DFT results

Compound  Space group  System  Functional  Remark  Result  experimental value
Lu3TaO4N2  P1  -  HSE06 hybrid DFT  -  formation enthalpy -2.84 eV per atom  -
Ba3SiO3  Cmcm  -  r2SCAN meta-GGA  -  total magnetic moment per atom 0.00 μ_B/atom  -
YNbB4  Cmmm  -  DFT (PBE)  -  total magnetic moment per atom 0.00 μ_B/atom  -
Li2CuAsO4  Pmn21  -  r2SCAN meta-GGA  -  crystal density 4.13 g/cm3; energy relative to competing phases 51 meV atom⁻¹; crystal binding energy relative to isolated atoms 4.29 eV per atom  -
NH4HCO2  Pc  -  r2SCAN+rVV10  -  total magnetic moment per atom 0.00 μ_B/atom  -
BiSbS2F2  Cmc2_1  -  r2SCAN meta-GGA  -  crystal density 5.53 g/cm3; energy relative to competing phases 53 meV atom⁻¹; crystal binding energy relative to isolated atoms 3.38 eV per atom  -
NpCo2  R3m  -  r2SCAN meta-GGA  -  total magnetic moment per atom 0.00 μ_B/atom  -
Li2ZnSi  F-43m  -  DFT (PBE)  -  formation enthalpy -0.27 eV per atom  -
Si2O3ClF  Pc  -  r2SCAN+rVV10  -  total magnetic moment per atom 0.00 μ_B/atom  -
K2MnBr6  I4/m  -  r2SCAN+rVV10  -  formation enthalpy -1.35 eV per atom  -
Hf3ZrOs5Sn  R-3m  -  r2SCAN meta-GGA  -  formation enthalpy -0.58 eV per atom  -
Th6Ni5Bi5Sb3  R3m  -  r2SCAN meta-GGA  -  average volume per atom 28.9 Å3/atom  -
Ge4S3Cl2  P-3m1  -  rev-vdW-DF2  -  computed smallest direct gap 0.59 eV  -
ThCr2Si2-type SrCo2Si2  -  no spin  r2SCAN meta-GGA  -  modulus of rigidity (G) 67 GPa; modulus of elasticity in tension 159 GPa  -
K2FeVS4  P4_222  -  r2SCAN meta-GGA  -  average volume per atom 24.4 Å3/atom  -
elpasolite Cs2NaGdBr6  -  -  r2SCAN+rVV10  -  crystal density 4.30 g/cm3; energy relative to competing phases -13 meV atom⁻¹; crystal binding energy relative to isolated atoms 3.68 eV per atom  density 4.19 g/cm³
Li7N2F  Cm  -  DFT (PBEsol)  -  formation enthalpy -0.82 eV per atom  -
Bi2MnAlO6  Pc  -  r2SCAN+U+rVV10  the magnetic order is undecided  largest local moment 3.34 Bohr magnetons; μ0M 0.40 T; FM stabilisation energy against the most favourable competing order 0.0 meV per magnetic atom  -
Cu3ZnO4  Pc  -  r2SCAN meta-GGA  -  formation enthalpy -0.91 eV per atom  -
Mn3Cr4O12  R3c  -  r2SCAN+U  -  formation enthalpy -2.04 eV per atom  -
vanadium(II) oxide  Amm2  -  r2SCAN+U+rVV10  -  total magnetic moment per atom 0.00 μ_B/atom  -
lead aluminate  Ama2  -  r2SCAN+rVV10  -  formation enthalpy -2.73 eV per atom  -
ditungsten trinitride  P-4m2  -  r2SCAN meta-GGA  -  formation enthalpy -0.34 eV per atom  -
LiTiPtGa  P4/nmm  -  r2SCAN meta-GGA  -  formation enthalpy -0.56 eV per atom  -